Computed values

* CuMoF5 (C2/c): HSE theoretical Eg (direct) 1.88 eV, calculated density 4.24 g/cc, decomposition energy ΔEd (compound minus competing phases) 37 meV per atom
* YNb3Fe8 (P3m1): r²SCAN magnetization M 1.37 Bohr magnetons per atom
* YZn2MoO6 (#14): r²SCAN volume 13.3 Å³/atom
* Sr2NiO4 (Fd-3m): r²SCAN calculated density 4.64 g/cc, decomposition energy ΔEd (compound minus competing phases) 452 meV per atom, cohesive energy Ec 4.59 eV per atom, total DOS at the Fermi energy 0.46 per eV per atom
* Mn2CoGe2 (#187): r²SCAN (remark: not an altermagnet) spin polarisation of the current along its most favourable direction 0.00 %, maximum altermagnetic spin splitting 0.00 eV, avg. altermagnetic splitting ΔE_avg 0.000 eV
* BaSrRuNbO6 (#194): r²SCAN bulk elastic modulus 164 GPa
* Li2Mn2GeO5 (Cm): HSE theoretical Eg (direct) 2.17 eV
* BaMoO3 (#194): r²SCAN bulk elastic modulus 152 GPa